Relaxed structures from a DFT study of interstitial Ge at the 90° Shockley partial in Si (Fd-3m)

They can include metastable forms and reference structures, such as a clean host or a free molecule. Learned potentials proposed many of the starting structures, and made any amorphous part.

The defect in the dipole's cell (GeSi576, charge +2, net moment 0.2 μB), relaxed in r2SCAN:
577
Lattice="18.8602 -18.9094 0.0129 21.0645 18.9094 -0.0214 0 0 15.3992" pbc="T T T"
Si 19.649 -16.15 0.019
Si 21.838 -15.355 0.019
Si 15.093 -12.968 0.007
Si 21.735 -12.999 0.012
Si 17.311 -12.188 0.012
Si 23.92 -12.179 0.008
Si 10.556 -9.848 0.009
Si 17.265 -9.823 0.009
Si 23.879 -9.843 0.004
Si 19.488 -9.048 0.007
Si 19.508 -6.687 0.008
Si 8.258 -5.887 0.008
Si 15.066 -5.887 0.003
Si 21.733 -5.907 0.004
Si 28.293 -3.712 -0.004
Si 15.159 -3.522 0.004
Si 21.828 -3.545 0.004
Si 30.457 -2.877 0.006
Si 3.683 -2.763 0.021
Si 17.43 -2.749 0.005
Si 17.731 -0.399 0.015
Si 1.102 0.398 0.036
Si 19.972 0.4 0.003
Si 27.104 2.644 0.002
Si 7.344 2.786 0.001
Si 20.264 2.75 0.008
Si 34.054 2.769 -0.008
Si 13.745 2.897 0.015
Si 29.418 3.409 0.017
Si 22.519 3.538 0.011
Si 15.951 3.615 0.006
Si 36.265 3.578 -0.009
Si 29.4 5.814 0.008
Si 22.625 5.898 0.006
Si 16.014 5.952 0.004
Si 18.225 6.718 0.001
Si 24.873 6.663 0.011
Si 31.636 6.667 -0.007
Si 24.899 9.034 0.003
Si 18.246 9.065 0
Si 13.846 9.823 -0.004
Si 27.134 9.817 0.012
Si 20.456 9.852 -0.003
Si 13.821 12.155 -0.003
Si 20.42 12.209 -0.006
Si 27.105 12.195 0
Si 16.003 12.977 -0.012
Si 22.633 12.992 -0.005
Si 22.537 15.352 -0.006
Si 18.091 16.151 -0.014
Si 3.361 -0.402 0.085
Si 7.632 0.423 0.073
Si 13.341 0.617 0.264
Si 11.132 0.617 1.257
Si 11.713 -3.424 1.806
Ge 31.281 0.424 1.805
Si 10.58 2.868 1.76
Si 16.338 -16.13 1.941
Si 18.54 -15.341 1.945
Si 18.425 -12.985 1.938
Si 25.026 -12.964 1.921
Si 13.964 -12.181 1.938
Si 20.631 -12.207 1.936
Si 20.581 -9.854 1.932
Si 13.921 -9.81 1.928
Si 27.181 -9.825 1.901
Si 22.786 -9.072 1.932
Si 29.402 -9.099 1.919
Si 9.434 -9.042 1.939
Si 16.153 -9.03 1.938
Si 29.385 -6.779 1.922
Si 16.169 -6.662 1.94
Si 22.788 -6.731 1.931
Si 9.433 -6.638 1.928
Si 24.996 -5.982 1.92
Si 31.579 -5.993 1.932
Si 18.412 -5.894 1.936
Si 11.682 -5.823 1.868
Si 25.021 -3.651 1.922
Si 31.545 -3.661 1.921
Si 4.835 -3.541 1.949
Si 18.508 -3.533 1.941
Si 27.222 -2.971 1.931
Si 20.757 -2.75 1.931
Si 33.693 -2.796 1.921
Si 14.047 -2.698 1.908
Si 21.039 -0.4 1.92
Si 33.496 -0.44 1.89
Si 23.315 0.38 1.875
Si 37.727 0.419 1.919
Si 23.635 2.728 1.92
Si 30.663 2.741 1.944
Si 4.083 2.757 1.935
Si 16.967 2.761 1.933
Si 25.941 3.46 1.912
Si 6.235 3.603 1.905
Si 19.193 3.55 1.931
Si 32.894 3.561 1.924
Si 12.714 3.732 1.919
Si 26.007 5.843 1.919
Si 19.299 5.907 1.926
Si 32.805 5.922 1.92
Si 12.736 6.039 1.925
Si 28.271 6.599 1.942
Si 21.525 6.695 1.925
Si 8.346 6.762 1.859
Si 14.947 6.753 1.927
Si 28.278 9.009 1.931
Si 14.946 9.085 1.929
Si 21.558 9.057 1.923
Si 23.785 9.838 1.923
Si 17.148 9.86 1.92
Si 17.108 12.206 1.915
Si 23.758 12.205 1.922
Si 19.305 12.998 1.916
Si 25.981 13.001 1.924
Si 19.204 15.352 1.91
Si 21.397 16.145 1.914
Si 21.094 18.506 1.925
Si 7.057 -2.71 1.956
Si 27.613 -0.686 2.021
Si 14.522 -0.371 2.007
Si 4.489 0.411 2.004
Si 16.736 0.407 1.959
Si 6.798 -0.344 2.109
Si 29.73 -0.713 3.082
Si 11.232 -0.343 3.462
Si 9.474 3.682 3.695
Si 26.081 -9.088 3.837
Si 12.778 -9.024 3.846
Si 26.065 -6.763 3.849
Si 12.786 -6.627 3.825
Si 34.795 -3.579 3.844
Si 30.398 -2.895 3.808
Si 10.654 -2.649 3.754
Si 24.259 -0.425 3.842
Si 26.489 0.313 3.821
Si 34.466 0.429 3.819
Si 13.687 2.784 3.824
Si 34.056 2.772 3.848
Si 22.526 3.535 3.839
Si 15.993 5.914 3.849
Si 22.634 5.9 3.843
Si 9.453 6.006 3.762
Si 31.624 6.643 3.849
Si 18.209 6.695 3.847
Si 24.885 6.668 3.835
Si 11.647 6.773 3.846
Si 18.235 9.048 3.84
Si 24.916 9.047 3.84
Si 11.637 9.093 3.849
Si 20.446 9.84 3.845
Si 27.155 9.846 3.843
Si 20.411 12.198 3.84
Si 27.148 12.241 3.841
Si 16.008 12.983 3.84
Si 22.622 12.982 3.842
Si 22.518 15.341 3.839
Si 18.106 16.154 3.838
Si 19.656 -16.144 3.872
Si 21.843 -15.346 3.872
Si 15.095 -12.974 3.864
Si 21.735 -12.995 3.863
Si 17.313 -12.193 3.866
Si 23.929 -12.204 3.857
Si 10.548 -9.865 3.863
Si 23.88 -9.862 3.855
Si 17.267 -9.831 3.861
Si 19.488 -9.056 3.859
Si 19.506 -6.696 3.859
Si 28.284 -6.073 3.859
Si 15.046 -5.865 3.863
Si 21.727 -5.913 3.857
Si 8.32 -5.808 3.861
Si 28.263 -3.77 3.851
Si 21.816 -3.557 3.861
Si 15.115 -3.489 3.87
Si 8.308 -3.393 3.854
Si 3.657 -2.77 3.863
Si 24.039 -2.781 3.855
Si 17.405 -2.739 3.866
Si 3.342 -0.408 3.872
Si 17.706 -0.389 3.92
Si 36.699 -0.391 3.856
Si 1.111 0.405 3.853
Si 13.427 0.427 3.9
Si 19.972 0.399 3.869
Si 27.018 2.637 3.856
Si 20.272 2.75 3.852
Si 7.301 2.889 3.856
Si 29.394 3.304 3.895
Si 15.902 3.561 3.852
Si 36.27 3.575 3.852
Si 29.392 5.752 3.874
Si 13.843 9.856 3.852
Si 13.815 12.193 3.858
Si 7.709 0.6 4.124
Si 9.91 0.606 5.125
Si 29.562 -0.258 5.264
Si 10.452 2.849 5.627
Si 11.702 -3.434 5.739
Si 33.477 -0.432 5.735
Si 8.361 6.745 5.712
Si 16.335 -16.138 5.804
Si 18.539 -15.345 5.802
Si 18.427 -12.987 5.795
Si 25.027 -12.948 5.795
Si 13.949 -12.2 5.787
Si 20.634 -12.205 5.791
Si 13.911 -9.824 5.772
Si 20.584 -9.849 5.787
Si 27.193 -9.832 5.756
Si 22.792 -9.065 5.78
Si 29.402 -9.07 5.786
Si 9.428 -9.048 5.786
Si 16.146 -9.044 5.783
Si 16.167 -6.678 5.779
Si 22.797 -6.719 5.784
Si 29.39 -6.748 5.796
Si 9.429 -6.648 5.784
Si 25.008 -5.958 5.778
Si 18.408 -5.906 5.782
Si 31.565 -5.914 5.777
Si 11.674 -5.83 5.763
Si 4.818 -3.558 5.778
Si 25.054 -3.622 5.788
Si 31.524 -3.557 5.789
Si 18.506 -3.546 5.782
Si 27.276 -2.931 5.791
Si 20.749 -2.755 5.783
Si 33.7 -2.787 5.762
Si 7.027 -2.713 5.769
Si 14.008 -2.693 5.818
Si 27.367 -0.594 5.788
Si 21.02 -0.403 5.791
Si 4.325 0.404 5.825
Si 16.579 0.413 5.846
Si 23.246 0.401 5.775
Si 37.78 0.419 5.768
Si 23.599 2.744 5.773
Si 4.087 2.769 5.784
Si 16.954 2.755 5.78
Si 19.189 3.542 5.773
Si 25.887 3.499 5.756
Si 32.888 3.521 5.791
Si 6.245 3.626 5.801
Si 12.664 3.584 5.751
Si 12.708 5.929 5.755
Si 19.297 5.903 5.771
Si 25.984 5.87 5.765
Si 32.787 5.894 5.778
Si 28.246 6.625 5.768
Si 14.915 6.711 5.768
Si 21.527 6.686 5.768
Si 21.557 9.048 5.767
Si 28.267 9.023 5.765
Si 14.931 9.055 5.769
Si 17.141 9.83 5.762
Si 23.785 9.824 5.766
Si 17.112 12.176 5.753
Si 23.752 12.192 5.763
Si 19.306 12.987 5.765
Si 25.973 12.985 5.763
Si 19.214 15.343 5.761
Si 21.408 16.143 5.769
Si 21.156 18.512 5.777
Si 6.532 -0.378 5.883
Si 14.259 -0.332 5.946
Si 30.644 2.686 5.891
Si 31.379 0.435 6.392
Si 9.815 -0.375 7.31
Si 10.403 -2.683 7.596
Si 9.471 3.672 7.585
Si 9.446 5.994 7.637
Si 19.663 -16.147 7.726
Si 21.849 -15.347 7.723
Si 15.077 -12.991 7.717
Si 21.747 -12.989 7.715
Si 17.298 -12.199 7.718
Si 23.931 -12.163 7.711
Si 10.545 -9.865 7.714
Si 17.256 -9.835 7.713
Si 23.897 -9.821 7.707
Si 12.779 -9.05 7.697
Si 19.48 -9.054 7.711
Si 26.105 -9.043 7.681
Si 12.805 -6.665 7.674
Si 19.499 -6.694 7.712
Si 26.118 -6.703 7.698
Si 8.256 -5.886 7.706
Si 15.058 -5.894 7.705
Si 21.723 -5.91 7.709
Si 28.334 -5.939 7.716
Si 21.813 -3.552 7.713
Si 28.385 -3.592 7.741
Si 34.801 -3.628 7.672
Si 8.181 -3.513 7.697
Si 15.153 -3.527 7.705
Si 3.683 -2.766 7.72
Si 17.422 -2.752 7.707
Si 24.04 -2.765 7.709
Si 17.723 -0.402 7.717
Si 24.271 -0.409 7.706
Si 36.742 -0.408 7.684
Si 19.957 0.402 7.706
Si 26.506 0.378 7.709
Si 34.524 0.362 7.662
Si 26.976 2.706 7.689
Si 34.03 2.705 7.723
Si 7.347 2.786 7.701
Si 20.259 2.752 7.705
Si 13.75 2.895 7.712
Si 29.304 3.432 7.729
Si 22.512 3.541 7.703
Si 15.957 3.614 7.702
Si 36.241 3.555 7.71
Si 29.353 5.828 7.704
Si 22.622 5.9 7.7
Si 16.017 5.952 7.695
Si 31.605 6.642 7.699
Si 11.651 6.736 7.674
Si 18.229 6.717 7.697
Si 24.871 6.662 7.697
Si 24.897 9.032 7.695
Si 11.644 9.057 7.678
Si 18.246 9.066 7.693
Si 20.459 9.846 7.693
Si 27.132 9.812 7.694
Si 13.839 9.853 7.684
Si 13.807 12.195 7.688
Si 20.421 12.202 7.691
Si 27.104 12.192 7.69
Si 16.014 12.948 7.672
Si 22.634 12.985 7.693
Si 22.536 15.345 7.694
Si 18.103 16.136 7.681
Si 30.594 -2.814 7.811
Si 3.375 -0.404 7.793
Si 1.125 0.401 7.754
Si 7.632 0.423 7.774
Si 13.35 0.614 7.962
Si 31.195 -0.616 8.476
Si 11.137 0.615 8.953
Si 11.712 -3.422 9.505
Si 33.382 -0.612 9.456
Si 10.584 2.865 9.457
Si 16.341 -16.143 9.644
Si 18.541 -15.342 9.645
Si 18.429 -12.985 9.638
Si 25.029 -12.965 9.621
Si 13.898 -12.251 9.637
Si 20.635 -12.198 9.635
Si 13.888 -9.859 9.628
Si 20.592 -9.842 9.631
Si 27.184 -9.828 9.6
Si 16.127 -9.06 9.638
Si 29.403 -9.108 9.613
Si 9.428 -9.037 9.637
Si 22.8 -9.047 9.631
Si 29.394 -6.791 9.618
Si 16.153 -6.684 9.641
Si 22.816 -6.698 9.63
Si 9.431 -6.635 9.627
Si 18.396 -5.907 9.637
Si 25.03 -5.92 9.62
Si 11.68 -5.82 9.567
Si 25.105 -3.57 9.626
Si 4.834 -3.547 9.648
Si 18.494 -3.542 9.644
Si 33.757 -2.911 9.629
Si 20.739 -2.753 9.637
Si 27.319 -2.802 9.649
Si 14.046 -2.696 9.609
Si 27.523 -0.445 9.608
Si 23.23 0.402 9.637
Si 37.731 0.407 9.63
Si 23.601 2.745 9.633
Si 4.088 2.756 9.636
Si 16.971 2.764 9.634
Si 32.736 3.384 9.627
Si 25.893 3.504 9.64
Si 6.239 3.603 9.605
Si 19.199 3.551 9.637
Si 12.718 3.728 9.616
Si 32.723 5.802 9.619
Si 19.301 5.909 9.627
Si 25.983 5.875 9.631
Si 12.74 6.034 9.621
Si 28.244 6.639 9.642
Si 21.53 6.692 9.629
Si 8.347 6.76 9.557
Si 14.949 6.754 9.616
Si 28.264 9.033 9.626
Si 14.947 9.086 9.612
Si 21.558 9.053 9.624
Si 23.787 9.83 9.624
Si 17.151 9.854 9.618
Si 17.11 12.198 9.616
Si 23.757 12.198 9.622
Si 19.307 12.988 9.615
Si 25.981 12.994 9.621
Si 19.203 15.339 9.612
Si 21.396 16.138 9.615
Si 21.098 18.5 9.632
Si 31.589 -6.03 9.672
Si 31.584 -3.715 9.709
Si 7.056 -2.712 9.656
Si 14.527 -0.369 9.712
Si 20.985 -0.397 9.65
Si 4.494 0.409 9.712
Si 16.743 0.408 9.668
Si 30.371 2.664 9.699
Si 6.801 -0.346 9.812
Si 29.704 0.379 9.899
Si 11.233 -0.341 11.16
Si 34.315 0.348 11.441
Si 9.476 3.676 11.393
Si 26.083 -9.082 11.53
Si 12.774 -9.024 11.543
Si 26.075 -6.756 11.54
Si 12.785 -6.626 11.522
Si 28.29 -6.061 11.533
Si 28.309 -3.756 11.538
Si 24.048 -2.762 11.546
Si 10.653 -2.647 11.453
Si 36.607 -0.412 11.509
Si 26.514 0.357 11.545
Si 34.008 2.712 11.523
Si 13.689 2.786 11.524
Si 36.229 3.543 11.531
Si 15.994 5.918 11.544
Si 9.453 5.999 11.458
Si 31.611 6.647 11.546
Si 18.209 6.698 11.55
Si 11.647 6.762 11.541
Si 11.639 9.079 11.542
Si 18.234 9.051 11.546
Si 20.447 9.838 11.548
Si 20.41 12.196 11.544
Si 27.146 12.245 11.545
Si 22.621 12.978 11.544
Si 22.516 15.337 11.541
Si 18.106 16.144 11.541
Si 19.659 -16.148 11.569
Si 21.845 -15.346 11.569
Si 15.073 -13.001 11.554
Si 21.737 -12.995 11.559
Si 17.296 -12.208 11.558
Si 23.93 -12.202 11.553
Si 10.547 -9.862 11.556
Si 23.883 -9.859 11.55
Si 17.26 -9.843 11.556
Si 19.483 -9.059 11.555
Si 19.507 -6.698 11.554
Si 15.044 -5.865 11.563
Si 21.729 -5.907 11.552
Si 8.319 -5.805 11.561
Si 21.825 -3.551 11.553
Si 34.811 -3.614 11.586
Si 15.113 -3.488 11.57
Si 8.308 -3.392 11.553
Si 30.447 -2.893 11.609
Si 3.656 -2.776 11.563
Si 17.401 -2.737 11.569
Si 3.339 -0.414 11.576
Si 17.704 -0.386 11.639
Si 24.286 -0.408 11.555
Si 1.106 0.401 11.56
Si 13.427 0.429 11.601
Si 19.971 0.402 11.61
Si 26.987 2.691 11.582
Si 20.273 2.753 11.567
Si 7.303 2.885 11.556
Si 22.528 3.539 11.569
Si 29.31 3.46 11.633
Si 15.903 3.563 11.55
Si 29.355 5.846 11.591
Si 22.633 5.903 11.558
Si 24.883 6.673 11.563
Si 24.914 9.051 11.553
Si 13.855 9.813 11.553
Si 27.152 9.852 11.552
Si 13.837 12.134 11.568
Si 16.016 12.955 11.556
Si 7.711 0.597 11.825
Si 29.867 -0.64 11.994
Si 9.911 0.605 12.826
Si 27.759 -0.647 13.257
Si 10.452 2.849 13.327
Si 27.186 -9.845 13.449
Si 11.702 -3.431 13.438
Si 27.276 -2.924 13.446
Si 33.415 -0.433 13.447
Si 37.706 0.405 13.437
Si 8.358 6.734 13.407
Si 16.322 -16.143 13.48
Si 18.529 -15.351 13.489
Si 18.421 -12.992 13.485
Si 25.023 -12.955 13.492
Si 13.954 -12.189 13.476
Si 20.629 -12.208 13.484
Si 20.583 -9.852 13.482
Si 13.918 -9.816 13.465
Si 22.789 -9.067 13.474
Si 29.396 -9.09 13.474
Si 9.431 -9.042 13.484
Si 16.151 -9.039 13.478
Si 29.381 -6.774 13.473
Si 16.173 -6.673 13.475
Si 22.8 -6.719 13.476
Si 9.431 -6.643 13.482
Si 25.009 -5.955 13.463
Si 31.581 -6.008 13.489
Si 18.414 -5.901 13.478
Si 11.676 -5.827 13.46
Si 31.533 -3.685 13.501
Si 4.818 -3.559 13.48
Si 25.063 -3.617 13.466
Si 18.514 -3.541 13.479
Si 20.761 -2.75 13.479
Si 33.668 -2.793 13.477
Si 7.027 -2.714 13.47
Si 14.007 -2.69 13.518
Si 21.075 -0.403 13.513
Si 4.325 0.402 13.524
Si 23.332 0.388 13.521
Si 31.224 0.414 13.483
Si 23.624 2.739 13.499
Si 30.65 2.72 13.491
Si 4.085 2.766 13.482
Si 16.951 2.76 13.484
Si 19.187 3.546 13.482
Si 25.913 3.49 13.516
Si 32.879 3.54 13.462
Si 6.243 3.621 13.498
Si 12.663 3.585 13.451
Si 12.706 5.929 13.456
Si 19.295 5.906 13.477
Si 25.993 5.867 13.495
Si 32.798 5.907 13.463
Si 14.918 6.698 13.472
Si 21.525 6.69 13.478
Si 28.244 6.657 13.506
Si 14.938 9.036 13.476
Si 28.264 9.044 13.484
Si 21.555 9.051 13.473
Si 17.141 9.831 13.474
Si 23.783 9.828 13.475
Si 17.113 12.177 13.476
Si 23.751 12.195 13.468
Si 19.304 12.991 13.469
Si 25.973 12.985 13.469
Si 19.211 15.35 13.469
Si 21.404 16.144 13.47
Si 21.109 18.509 13.463
Si 6.531 -0.379 13.584
Si 14.253 -0.329 13.65
Si 16.571 0.417 13.554
Si 9.814 -0.375 15.01
Si 10.404 -2.683 15.297
Si 30.282 -0.549 15.32
Si 26.915 0.263 15.339
Si 9.469 3.672 15.285
Si 9.442 5.994 15.337
Si 26.086 -9.077 15.375
Si 12.792 -9.037 15.393
Si 12.811 -6.656 15.371
Si 26.079 -6.749 15.387
Si 28.293 -6.025 15.397
Si 34.779 -3.583 15.392
Si 8.182 -3.514 15.398
Si 24.06 -2.765 15.392
Si 24.508 -0.431 15.391
Si 36.693 -0.393 15.383
Si 34.472 0.419 15.353
Si 11.647 6.739 15.376
Si 11.639 9.061 15.379
